delafossite PdCoO2 (R-3m), (11-20) surface, 5.6 Å film / SevenNet-0 (machine-learned potential) / specific surface energy: 0.66 J m⁻²
BAlAsSb(11-20) slab (R3m, No. 160), film 5.8 angstroms in thickness / r2SCAN (remark: doubtful: it includes the strain energy of another functional's geometry) / specific surface energy: 0.86 J m⁻²
VTaC2 (R-3m), (11-20) surface, 9.2 Å film / PBE / specific surface energy: 3.13 J m⁻²
β-CoAl(110) slab, film 4.0 angstroms in thickness / WC (remark: doubtful: it includes the strain energy of another functional's geometry) / specific surface energy: 2.51 J m⁻²
MnS2(001) slab (Pa-3, No. 205), film 11.0 angstroms in thickness / PBE / specific surface energy: 0.74 J m⁻²
tetragonal YC2 (I4/mmm), (100) surface, 9.1 Å film / PET-OMat-S (machine-learned potential) / specific surface energy: 1.14 J m⁻²
RuCu2Al6(10-10) slab (P-3m1, No. 164), film 14.1 angstroms in thickness / r2SCAN (remark: doubtful: it includes the strain energy of another functional's geometry) / specific surface energy: 1.65 J m⁻²
Co4Pd3(100) slab (C2/m, No. 12), film 15.6 angstroms in thickness / optB86b-vdW (remark: doubtful: it includes the strain energy of another functional's geometry) / specific surface energy: 2.30 J m⁻²
karrooite (MgTi2O5) (Cmcm, No. 63), (001) facet, film 5.0 angstroms in thickness / r2SCAN / specific surface energy: 1.48 J m⁻²
Sc4InN5(110) slab (I4/mmm, No. 139), film 6.8 angstroms in thickness / PBEsol / specific surface energy: 1.22 J m⁻²
In2GaPSb2(010) slab (Imm2, No. 44), film 6.7 angstroms in thickness / SCAN (remark: doubtful: it includes the strain energy of another functional's geometry) / specific surface energy: 0.57 J m⁻²
CaSiGe (R3m), (11-20) surface, 11.7 Å film / r2SCAN+D3(BJ) (remark: doubtful: it includes the strain energy of another functional's geometry) / specific surface energy: 1.17 J m⁻²